Computed values

Crystal	System	Functional	Remark	As-As distance at the transition state (a bond that the reaction forms) [Å]	C-As distance at the transition state (a bond that the reaction forms) [Å]	As-C distance at the transition state (a bond that the reaction breaks) [Å]	Lower bound on the transition state's imaginary frequency [cm-1]
clean (001) surface of GaAs in the c(4×4)β structure	reaction As(CH3)3(g) → As(CH3)2* + CH3* (dissociative adsorption) at the two atoms of one dimer (bare As and bare As), mid-block dimer, 1.28 nm² periodic cell	r²SCAN+rVV10	the saddle covers only part of the step; the saddle may be that of another motion	3.40	3.15	3.53	69